Computed values

Calculations on LiThCu4(10-10) surface (space group P6_3mc) with DFT (r2SCAN) yield a surface energy σ of 1.31 J/m².
With DFT (r2SCAN), we obtain for TiTaFe4Al2 (space group P4/mmm) a formation energy per atom of -0.27 eV atom⁻¹.
With DFT (r2SCAN), we obtain for Na4Li3Ag2Mg3Te8 (space group P1) a bulk modulus K of 26 GPa.
Calculations on WTeSe(0001) surface (space group P6_3mc) with r2SCAN+rVV10 yield a surface energy σ of 0.22 J/m².
With DFT (r2SCAN), we obtain for In4Hf3O12 (space group P-1) a G of 67 GPa and an elastic modulus (E) of 179 GPa.
With a hydrogen-like model (on r2SCAN's band mass), we obtain for interstitial H (H_i) in BiCuS (space group P1) (remark: a hydrogen-like estimate) a donor CTL below the CB minimum of 0.02 eV and a min(ET − EV, EC − ET) for the deepest defect level of 0.02 eV.
With r2SCAN+rVV10, we obtain for 4Ha-NbSe2 a sliding energy barrier of 1.62 meV/Å^2 and a sliding energy barrier (higher value if there are two interlayer gaps) of 1.91 meV/Å^2.
Calculations on ScTi2VO6 (space group R-3) with DFT (r2SCAN) (remark: the magnetic order is undecided) yield a maximum on-site magnetic moment of 1.92 Bohr magnetons and a volume magnetization μ0M of 0.00 T.
With DFT (r2SCAN), we obtain for MgHf12N6S12(0001) surface (space group P-31m) a surface energy σ of 0.41 J/m².
Calculations on LaYMgTeSe3 (space group Pnma) with DFT (r2SCAN) yield a volume per atom of 31.8 Å3/atom.
With r2SCAN+rVV10, we obtain for CaPtBi (space group F-43m) a density of 9.73 g/cc, an atomisation energy per atom of 4.44 eV atom⁻¹ and a N(EF) of 0.633 per eV per atom.
With DFT (r2SCAN), we obtain for Ti10C9Sb2 (space group P-3m1) a density of 5.37 g/cc, an energy relative to competing phases of 2 meV/atom, an atomisation energy per atom of 6.63 eV atom⁻¹ and a N(EF) of 0.22 per eV per atom.